DFT results

ZrSiO4(110) [I4_1/amd]/SrZrO3(100) [Pm-3m] interface / r²SCAN+rVV10 / ideal work of separation (W_sep): 1.24 J m-2 / smallest cross-interface atomic separation: 2.07 Å / interface dipole: 2.05 eV
ZnTe/MgSe0.75Te0.25 interface (substrate: Zn0.5625Cd0.4375Te(001)) / HSE06+SOC / barrier height for electrons going from the first layer to the second layer: -0.0672 eV / barrier height for holes going from the first layer to the second layer: 1.09 eV / theoretical bandgap of the first layer: 1.75 eV / theoretical bandgap of the second layer: 2.76 eV